Calculated properties

[HSE] alpha-Al2O3, substitutional cadmium impurity at the aluminum site, charge +1, spin 1, about C3 symmetry, nucleus: Cd with 6 O at 2.04 to 2.15 Å, part of the defect, 2.15 Å from the atom with the most spin (remark: the isotropic part lacks core polarization): ¹¹¹Cd isotropic hyperfine coupling constant = 475 MHz, ¹¹¹Cd dipolar hyperfine constant A_dip (A∥ = A_iso + 2A_dip) = 4.27 MHz